Simulation summary

amorphous GaZnO_x (Ga/Zn = 1/5), Zn atom (neighbours O at 1.93, 1.95 and 2.03 Å; H at 1.64 Å; nearest metal Zn at 2.58 Å; 1.64 Å from the defect) at interstitial H (charge -1; as H on metal; nearest metals Zn at 1.6 Å, Zn at 1.7 Å, Zn at 3.1 Å, Zn at 3.5 Å and Ga at 3.5 Å) | HSE06 ΔSCF on r2SCAN geometries (remark: not checked against measurements; a learned potential made the glass; usually not the lowest form at this charge; includes a lasting rearrangement of the glass; without the cell's charged background, about 0.2 eV higher per unit of positive charge) | XPS chemical shift ΔEb of the Zn 2p level relative to its mean in the defect-free film: -0.01 eV
amorphous InZnO_x (In/Zn = 1/2), Zn atom (neighbours O at 1.98, 2.00 and 2.02 Å; H at 1.62 Å; nearest metal Zn at 2.80 Å; 1.62 Å from the defect) at an O vacancy holding two H (charge 0; as two H on metals; the missing O was bonded to 1 In and 3 Zn; nearest metals Zn at 1.8 Å, In at 1.8 Å, Zn at 2.2 Å, Zn at 2.7 Å and In at 3.2 Å) | HSE06 ΔSCF on r2SCAN geometries (remark: not checked against measurements; a learned potential made the glass) | XPS chemical shift ΔEb of the Zn 2p level relative to its mean in the defect-free film: 0.10 eV
amorphous InZnO_x (In/Zn = 1/5), Zn atom (with a share of the trapped electrons; neighbours O at 1.95, 1.95 and 2.07 Å; nearest metal In at 2.68 Å; 1.95 Å from the defect) at an O vacancy (charge 0; the missing O was bonded to 2 In and 2 Zn; nearest metals In at 1.2 Å, Zn at 2.0 Å, In at 2.5 Å, Zn at 2.7 Å and Zn at 3.6 Å) | HSE06 ΔSCF on r2SCAN geometries (remark: not checked against measurements; a learned potential made the glass) | XPS chemical shift ΔEb of the Zn 2p level relative to its mean in the defect-free film: -0.06 eV
amorphous InGaZnO4 (cooled at 270 K/ps), Zn atom (neighbours O at 1.90, 2.00 and 2.04 Å; H at 1.66 Å; nearest metal Ga at 2.80 Å; 1.66 Å from the defect) at an O vacancy with one H 3.5 Å away (charge -1; as H on metal; the missing O was bonded to 1 In and 3 Zn; the metals nearest to the vacant site are In at 1.6 Å, In at 1.8 Å, Zn at 2.0 Å, Zn at 3.6 Å and In at 3.9 Å) | HSE06 ΔSCF on r2SCAN geometries (remark: not checked against measurements; a learned potential made the glass; metals trap two of the electrons, and in HSE06 such forms are almost never as stable as charge +1; includes a lasting rearrangement of the glass; without the cell's charged background, about 0.2 eV higher per unit of positive charge) | XPS chemical shift ΔEb of the Zn 2p level relative to its mean in the defect-free film: 0.42 eV